We ran DFT (PBE) on Li2H2SbCl in Pm and found that its ρ is 2.514 g/cm³, its mean nearest-neighbour distance is 2.033 Å, its lattice parameter along the a axis is 4.783 Å, its b is 4.033 Å, its c is 5.928 Å and its lattice angle β of the conventional cell is 91.24 deg. When ZrCdH3 in Cmcm, #63 is calculated with DFT (PBEsol), the ρ is 6.211 g/cm³, the mean nearest-neighbour distance is 1.953 Å, the lattice parameter along the a axis is 3.404 Å, the b is 11.99 Å, the c is 5.414 Å and the mean distance between the cadmium site and the 4 closest atoms is 2.351 Å. When Ba2SnTiO6 in Pmm2, #25 is calculated with DFT (PBEsol), the ρ is 6.675 g/cm³, the mean nearest-neighbour distance is 2.127 Å, the lattice parameter along the a axis is 4.049 Å, the b is 8.051 Å, the c is 4.100 Å and the mean distance between the barium site and the 12 closest atoms is 2.870 Å. When C15 TaV2 in Fd-3m is calculated with DFT (PBE), the ρ is 10.31 g/cm³, the mean nearest-neighbour distance is 2.671 Å, the lattice parameter along the a axis is 7.143 Å and the mean distance between the tantalum site and the 16 closest atoms is 2.994 Å. In the lab, it shows a = 7.16 Å (MgCu2 type, neutron diffraction).